## Sn3HgSbAs in No. 11
r²SCAN+rVV10 results
DOS at the Fermi level (SOC included): 0.40 per eV per atom

## Mg2ZrPt in Cmcm
r²SCAN results
DOS at the Fermi level (SOC included): 0.56 per eV per atom
cohesive energy Ec including the spin-orbit interaction: 4.10 eV/atom

## Sn7Os3 in No. 229
r²SCAN results
DOS at the Fermi level (SOC included): 0.49 per eV per atom

## AlGa3Pt2Sc2 in No. 8
r²SCAN results
DOS at the Fermi level (SOC included): 0.36 per eV per atom

## Zn2IrMgBa in No. 123
r²SCAN results
DOS at the Fermi level (SOC included): 0.51 per eV per atom

## Al4GaAu3Ca2 in No. 115
r²SCAN results
DOS at the Fermi level (SOC included): 0.41 per eV per atom

## SnGaGe2 in No. 122
r²SCAN results
DOS at the Fermi level (SOC included): 0.46 per eV per atom

## LaIr2Zn5 in Immm
r²SCAN results
DOS at the Fermi level (SOC included): 0.35 per eV per atom
cohesive energy Ec including the spin-orbit interaction: 3.38 eV/atom

## Y2VIr4Si3 in P-4m2
r²SCAN results
DOS at the Fermi level (SOC included): 0.53 per eV per atom
cohesive energy Ec including the spin-orbit interaction: 6.30 eV/atom

## ZrY3Sb4 in No. 65
r²SCAN+rVV10 results
DOS at the Fermi level (SOC included): 0.29 per eV per atom

## W2Hf2C3 in No. 12
r²SCAN results
DOS at the Fermi level (SOC included): 0.34 per eV per atom
cohesive energy Ec including the spin-orbit interaction: 7.73 eV/atom

## Nb3PTe3 in No. 176
r²SCAN results
DOS at the Fermi level (SOC included): 0.39 per eV per atom

## SnYLa2O in No. 123
r²SCAN results
DOS at the Fermi level (SOC included): 0.74 per eV per atom

## In2AgIr2La5 in No. 127
r²SCAN results
DOS at the Fermi level (SOC included): 0.54 per eV per atom

## Sr2CrPt4Ga3 in P-4m2
r²SCAN results
DOS at the Fermi level (SOC included): 0.45 per eV per atom

## NiThSi in No. 109
r²SCAN results
DOS at the Fermi level (SOC included): 0.78 per eV per atom